HSE gives LiNiVO$_{4}$ (P4$_{3}$22, #95) (remark: the magnetic order is undecided) a highest magnetic moment on any atom of 1.70 Bohr magnetons, a J$_{s}$ of 0.00 T and an energy advantage of parallel spin alignment over the best alternative arrangement of 0.0 meV per magnetic atom.
r²SCAN gives the (103) surface of HfMoMn (Imma) an E$_{ads}$(F) from r2SCAN of -2.566 eV.
r²SCAN predicts that La$_{3}$Bi$_{2}$Te (Immm, #71) has a total magnetic moment per atom of 0.0 μB per atom.
r2SCAN+D4 predicts that AlAsO$_{3}$ (R$\bar{3}$, #148) has a vacuum level difference across the freestanding monolayer of 0.00 eV.
r2SCAN+rVV10 predicts that CaHgPb (P6$_{3}$mc, #186) has an elongation of the Wulff shape of 1, a flatness of the equilibrium crystal habit of 1.1, a weighted surface energy γ̄ (Wulff shape) of 0.74 J m-2, an E$_{f}$ of a 5 nm nanoparticle of -0.371 eV/atom and a particle sphericity from the Wulff construction of 0.95.
r2SCANh predicts that Sr$_{3}$Zr$_{4}$V(AsO$_{4}$)$_{8}$ (C2, #5) has a ρ$_{calc}$ of 4.34 g cm⁻³ and a formation energy with respect to competing phases of 67 meV/atom.
RPBE predicts that the (101) surface of ErCoGa (Pnma) has a RPBE ΔE$_{ads}$(*N) of -0.91 eV.
spin-polarised G0W0 from r2SCAN (with r2SCAN+U's spin-orbit coupling added) predicts that La2MnTiO6 (P21/c) (start: r²SCAN) has a r2SCAN+G0W0 band gap with SOC of 2.98 eV, an energy separation between spin-up and spin-down conduction band minima from single-shot GW on r2SCAN with SOC of 0.00 eV and a spin-orbit-corrected offset of the lowest empty d level above E$_{C}$ in single-shot GW starting from r2SCAN of 0.00 eV.
r2SCAN+U gives KLuMnWO$_{6}$ (P2$_{1}$, #4) a V/N of 12 Å^3/atom.
r²SCAN predicts that the (001) surface of ZrNbN (P4/nmm) has a surface formation energy of 1.8 J m-2.
r2SCAN, against HSE06's band edges gives C on S's site in 15R-ZnS (R3m) a defect donor level below the conduction band edge of 2.95 eV, a defect acceptor level above the valence band edge of 1.03 eV and an energy separation between the deepest defect level and the nearest band edge of 1.41 eV.
r²SCAN gives Nb$_{2}$PdBe$_{3}$ (P6$_{3}$/mmc, #194) a bulk modulus of 173 GPa.